Q: What does DFT-r2SCAN give for Nb₆C₅O (space group C2/m, #12)?
A: The width of hyperbolic range is 0.00 eV and the mean interband ε2 from 800 to 2500 nm is 50.

Q: What does DFT-r2SCAN give for Hf₂TiN₂ (space group Pnma, #62)?
A: The width of hyperbolic range is 0.00 eV and the mean interband ε2 from 800 to 2500 nm is 33.

Task: estimate the DFT-r2SCAN result for Ni₅GaP (space group P4/mmm, #123).
Answer: width of hyperbolic range 0.00 eV and mean interband ε2 from 800 to 2500 nm 57

Q: What does DFT-r2SCAN give for Zr2Nb2Rh (space group I4/mmm)?
A: The width of hyperbolic range is 0.00 eV and the mean interband ε2 from 800 to 2500 nm is 57.

Task: estimate the DFT-r2SCAN result for SrMg₂CrH₈ (space group P3̄m1, #164).
Answer: width of hyperbolic range 0.71 eV and mean interband ε2 from 800 to 2500 nm 1.3

Q: What does r2SCAN+rVV10 give for La₅ZnSe₄ (space group I4/m, #87)?
A: The width of hyperbolic range is 0.00 eV and the mean interband ε2 from 800 to 2500 nm is 28.

Task: estimate the DFT-r2SCAN result for Sc₃NiCu₂ (space group Cmmm, #65).
Answer: width of hyperbolic range 0.00 eV and mean interband ε2 from 800 to 2500 nm 22

Task: estimate the DFT-r2SCAN result for HfTa2B6 (space group P6/mmm).
Answer: width of hyperbolic range 0.00 eV and mean interband ε2 from 800 to 2500 nm 30

Q: What does DFT-r2SCAN give for CaCu2Al10 (space group Fmmm)?
A: The width of hyperbolic range is 0.00 eV and the mean interband ε2 from 800 to 2500 nm is 81.

Q: What does DFT-r2SCAN give for Nd₂Co₂Al (space group Immm, #71)?
A: The width of hyperbolic range is 0.00 eV and the mean interband ε2 from 800 to 2500 nm is 36.

Q: What does DFT-r2SCAN give for TiCu₂Zn₃ (space group P6₃/mmc, #194)?
A: The width of hyperbolic range is 0.00 eV and the mean interband ε2 from 800 to 2500 nm is 40.

Q: What does DFT-r2SCAN give for Sr₂AgIn₄Ga₃ (space group P4̄m2, #115)?
A: The width of hyperbolic range is 0.00 eV and the mean interband ε2 from 800 to 2500 nm is 28.

Task: estimate the DFT-r2SCAN result for Ba₈IrPt₂Au (space group Cmmm, #65).
Answer: width of hyperbolic range 0.00 eV and mean interband ε2 from 800 to 2500 nm 21

Task: estimate the DFT-r2SCAN result for BaAu₄In₆ (space group P6̄m2, #187).
Answer: width of hyperbolic range 0.00 eV and mean interband ε2 from 800 to 2500 nm 71

Task: estimate the r2SCAN+rVV10 result for La₅PTe₅ (space group C2/m, #12).
Answer: width of hyperbolic range 0.00 eV and mean interband ε2 from 800 to 2500 nm 3.2

Task: estimate the DFT-r2SCAN result for Co2PdSe4 (space group C2/m).
Answer: width of hyperbolic range 0.00 eV and mean interband ε2 from 800 to 2500 nm 26

Task: estimate the DFT-r2SCAN result for BaMg9In2 (space group I41/amd).
Answer: width of hyperbolic range 0.00 eV and mean interband ε2 from 800 to 2500 nm 61

Task: estimate the DFT-r2SCAN result for YNiRhGe₂ (space group P4/nmm, #129).
Answer: width of hyperbolic range 0.00 eV and mean interband ε2 from 800 to 2500 nm 37

Q: What does DFT-r2SCAN give for Mg6Ag5Ge (space group P2/m)?
A: The width of hyperbolic range is 0.00 eV and the mean interband ε2 from 800 to 2500 nm is 53.

Task: estimate the DFT-r2SCAN result for Sr₂Pt₂Ga (space group Immm, #71).
Answer: width of hyperbolic range 0.00 eV and mean interband ε2 from 800 to 2500 nm 29

Q: What does DFT-r2SCAN give for Y₂NiPtGa₄ (space group Amm2, #38)?
A: The width of hyperbolic range is 0.00 eV and the mean interband ε2 from 800 to 2500 nm is 25.

Task: estimate the DFT-r2SCAN result for Mn₂Ga₅ (space group P4/mbm, #127).
Answer: width of hyperbolic range 0.00 eV and mean interband ε2 from 800 to 2500 nm 55

Task: estimate the r2SCAN+rVV10 result for SnBiSb (space group P3m1, #156).
Answer: width of hyperbolic range 0.00 eV and mean interband ε2 from 800 to 2500 nm 56

Task: estimate the DFT-r2SCAN result for Ca2AgGa7 (space group P4mm).
Answer: width of hyperbolic range 0.51 eV and mean interband ε2 from 800 to 2500 nm 22

Q: What does DFT-r2SCAN give for HfTiZnC (space group R3m, #160)?
A: The width of hyperbolic range is 0.00 eV and the mean interband ε2 from 800 to 2500 nm is 29.

Task: estimate the DFT-r2SCAN result for Zr₄Pd₃Pt (space group Pm, #6).
Answer: width of hyperbolic range 0.00 eV and mean interband ε2 from 800 to 2500 nm 37

Q: What does DFT-r2SCAN give for Yb₃Cu₆Sn₅ (space group Immm, #71)?
A: The width of hyperbolic range is 0.00 eV and the mean interband ε2 from 800 to 2500 nm is 39.

Q: What does DFT-r2SCAN give for ScCu₄Ga₂ (space group R3̄m, #166)?
A: The width of hyperbolic range is 0.00 eV and the mean interband ε2 from 800 to 2500 nm is 49.

Q: What does DFT-r2SCAN give for Sc₂As (space group P6̄2m, #189)?
A: The width of hyperbolic range is 0.00 eV and the mean interband ε2 from 800 to 2500 nm is 25.

Q: What does DFT-r2SCAN give for Mg₅ZnAl₂ (space group Cmcm, #63)?
A: The width of hyperbolic range is 0.00 eV and the mean interband ε2 from 800 to 2500 nm is 86.

Task: estimate the DFT-r2SCAN result for Sc₆GeS₄ (space group Cmcm, #63).
Answer: width of hyperbolic range 0.00 eV and mean interband ε2 from 800 to 2500 nm 33

Q: What does DFT-r2SCAN give for Pd₅AlSi (space group P4/mmm, #123)?
A: The width of hyperbolic range is 0.00 eV and the mean interband ε2 from 800 to 2500 nm is 27.